DFT results

Within HSE06+SOC, holes in CuAu-ordered InAlAs2 [P-4m2] is found to have a Seebeck coefficient (1e+18 cm⁻³ doping, 300 K) of 368 uV/K, a Seebeck coefficient (1e+19 cm⁻³ doping, 300 K) of 208 uV/K, a Seebeck coefficient (1e+20 cm⁻³ doping, 300 K) of 108 uV/K and a Seebeck coefficient (1e+21 cm⁻³ doping, 300 K) of 40 uV/K.

Mobile holes (h⁺) in Sr3Ga2P4 [Pnnm] was studied in r²SCAN+SOC (remark: The undoped crystal's own electrons and holes change the coefficient by 10 μV/K or more up to 10¹⁹ per cm³ at 900 K, and the second set's often at heavier doping and lower temperature too. Those values hang on the gap, and on giving electrons and holes the same relaxation time. r2SCAN usually makes a gap too narrow. HSE06 gives these bands a gap of 1.20 eV), where its Seebeck coefficient (1e+18 cm⁻³ doping, 300 K) equals 478 uV/K, its Seebeck coefficient (1e+19 cm⁻³ doping, 300 K) equals 283 uV/K, its Seebeck coefficient (1e+20 cm⁻³ doping, 300 K) equals 112 uV/K and its Seebeck coefficient (1e+21 cm⁻³ doping, 300 K) equals 24 uV/K.

N-type conduction in RhPSe [P213] was studied in HSE06+SOC, where its Seebeck coefficient (1e+18 cm⁻³ doping, 300 K) equals -695 uV/K, its Seebeck coefficient (1e+19 cm⁻³ doping, 300 K) equals -498 uV/K, its Seebeck coefficient (1e+20 cm⁻³ doping, 300 K) equals -304 uV/K and its Seebeck coefficient (1e+21 cm⁻³ doping, 300 K) equals -136 uV/K.

Within r²SCAN+SOC, n-type conduction in CdGaSbS [R3m] (remark: The undoped crystal's own electrons and holes change the coefficient by 10 μV/K or more up to 10¹⁸ per cm³ at 600 K and up to 10¹⁸ at 900 K, and the second set's often at heavier doping and lower temperature too. Those values hang on the gap, and on giving electrons and holes the same relaxation time. r2SCAN usually makes a gap too narrow. HSE06 gives these bands a gap of 0.68 eV) is found to have a Seebeck coefficient (1e+18 cm⁻³ doping, 300 K) of -225 uV/K, a Seebeck coefficient (1e+19 cm⁻³ doping, 300 K) of -86 uV/K and a Seebeck coefficient (1e+20 cm⁻³ doping, 300 K) of -28 uV/K.